Simulation summary

| Crystal | Symmetry | Case | Method | C_Q(¹¹B) [MHz] | Atomic spin population (Voronoi partitioning) [electrons] |
|---|---|---|---|---|---|
| h-BN | P63/mmc | Mg on B's site, at the measured lattice, charge +1, spin 1, about C3v symmetry, nucleus: B with 3 N at 1.44 Å, 3.75 Å from the atom with the most spin, mean of 6 alike | r2SCAN on HSE06 geometries | 3.75 | 0.004 |